Simulation summary

Q: What does TM give for KCaClBr2 (Cmcm)?
A: The ΔHf is -2.25 eV atom⁻¹.

Task: estimate the MACE-MPA-0 (machine-learned potential) result for orthorhombic LiSb₃O₄Cl₂ (#38) (+3% (100) biaxial strain).
Answer: volume 18.2 Å³ per atom

Q: What does SCAN+rVV10 give for trigonal Hg₄SnGe₃S₄ (#156) (constrained to the Hg₄SnPb₃S₄ lattice)?
A: The calculated band gap is 1.12 eV.

Task: estimate the PBEsol+D3 result for cubic Ag₃SO₄F (#215) (-2% [110] uniaxial strain).
Answer: calculated band gap 0.62 eV